Calculated properties

## D019 MoCo3 (P63/mmc), niobium at the molybdenum position, substitution level 1/6
r2SCAN+rVV10 results
electronic DOS in a window of about ±0.4 eV centered on the Fermi energy: 0.683 states/eV per atom
spin polarization P close to the Fermi level: -2.12 %
total spin moment per cell: 10.45 μ_B
highest spin moment of any atom: 0.785 μ_B

## michenerite (PdBiTe)
PBEsol results
electronic DOS in a window of about ±0.4 eV centered on the Fermi energy: 0.436 states/eV per atom

## NbPt2 (Immm)
optPBE-vdW results
electronic DOS in a window of about ±0.4 eV centered on the Fermi energy: 0.593 states/eV per atom

## Mg8YAg4 (C2/m), zinc at the magnesium position (12-fold site), substitution level 1/16
PBEsol results
electronic DOS in a window of about ±0.4 eV centered on the Fermi energy: 0.479 states/eV per atom